Simulation summary

GFN1-xTB (tight binding) predicts that tetradymite-type Bi₂Te₂Se [R3̄m] (+1.5% strain applied along the [11̄00] axis) has an energy difference ΔE with respect to the unstrained lattice of 0.683 meV atom⁻¹ and a σ (uniaxial, tension positive) of 0.526 GPa. r2SCAN meta-GGA predicts that Ga₅PAs₃Sb [R3m] (+0.75% strain applied along the [112̄0] axis) has an energy difference ΔE with respect to the unstrained lattice of 0.474 meV atom⁻¹ and a σ (uniaxial, tension positive) of 0.856 GPa.